ordered In0.2Al0.8P0.6As0.4 (R3m), neutral V_Al (site 1 of 4), 40-site supercell; revTPSS (remark: doubtful: the moment doesn't fit the electron count, so bands are partly filled on this k-mesh); net magnetic moment of the simulation cell (spin only) 1.222 μ_B; largest single-site spin moment (m_max) 0.138 μ_B
AlLaO3 (I4/mcm), neutral V_Al, 40-site supercell; DFT (PBE); net magnetic moment of the simulation cell (spin only) 2.999 μ_B; largest single-site spin moment (m_max) 0.203 μ_B
Al2In4PSb5 (P3m1), Se_Sb (site 1 of 5), 1 out of 15; DFT (r2SCAN) (remark: doubtful: the moment doesn't fit the electron count, so bands are partly filled on this k-mesh); net magnetic moment of the simulation cell (spin only) 0.575 μ_B; largest single-site spin moment (m_max) 0.043 μ_B
MoTe4Br (P-1), Cl_Te (site 3 of 4), 1 out of 16; r2SCAN+rVV10 (remark: doubtful); net magnetic moment of the simulation cell (spin only) 1 μ_B
ordered CaTe0.75Se0.25 (Pm-3m), Y_Ca (next to 2 Se and 4 Te), 1 out of 16; DFT (PBEsol) (remark: doubtful); net magnetic moment of the simulation cell (spin only) 0.206 μ_B; largest single-site spin moment (m_max) 0.023 μ_B
Zr3Rb2OF12 (R-3m), neutral V_Rb (site 3 of 3), 36-site supercell; DFT (PBEsol) (remark: doubtful); net magnetic moment of the simulation cell (spin only) 1 μ_B
MnTe (Cmcm), I_Te, 1 out of 16; hybrid DFT (HSE06); net magnetic moment of the simulation cell (spin only) 0.000 μ_B; largest single-site spin moment (m_max) 4.348 μ_B
In2MgSe4 (R-3m), Ag_Mg, 1 out of 4; r2SCAN+rVV10 (remark: doubtful: the moment doesn't fit the electron count, so bands are partly filled on this k-mesh); net magnetic moment of the simulation cell (spin only) 0.778 μ_B; largest single-site spin moment (m_max) 0.143 μ_B
Cs2NaBiF6 (P4/mmm), neutral Cs vacancy, 30-atom cell; DFT (PBEsol) (remark: doubtful: the moment doesn't fit the electron count, so bands are partly filled on this k-mesh); net magnetic moment of the simulation cell (spin only) 0.553 μ_B; largest single-site spin moment (m_max) 0.092 μ_B
ordered In0.2Ga0.2Al0.6N (R3m), Pb_In, 1 out of 4; r2SCAN+rVV10; net magnetic moment of the simulation cell (spin only) 0.969 μ_B; largest single-site spin moment (m_max) 0.276 μ_B
Zn2BVAs4 (I-4), Si substituting for B, 1 in 4; DFT-LDA; net magnetic moment of the simulation cell (spin only) 0.914 μ_B; largest single-site spin moment (m_max) 0.324 μ_B
GaIn2B3N3P3 (P31m), neutral P_i, 36-site supercell; vdW-DF-C09 (remark: doubtful); net magnetic moment of the simulation cell (spin only) 0.383 μ_B; largest single-site spin moment (m_max) 0.143 μ_B
ordered Sc4.5Al4.5SN8 (P31m), two solute atoms far from each other; LAK; net magnetic moment of the simulation cell (spin only) 2 μ_B; largest single-site spin moment (m_max) 0.220 μ_B
InAl2Y3N6 (P31m), O_N (next to 1 In and 3 Y), dopant: O, 16.7%; DFT (PBEsol) (remark: doubtful: the moment doesn't fit the electron count, so bands are partly filled on this k-mesh); net magnetic moment of the simulation cell (spin only) 0.664 μ_B; largest single-site spin moment (m_max) 0.114 μ_B
Cs2O (R-3m), neutral V_Cs, 36-site supercell; WC; net magnetic moment of the simulation cell (spin only) 0.991 μ_B; largest single-site spin moment (m_max) 0.172 μ_B
GaCsS2-mC16, neutral Cs_i, 32-site supercell; DFT (PBE); net magnetic moment of the simulation cell (spin only) 1 μ_B; largest single-site spin moment (m_max) 0.201 μ_B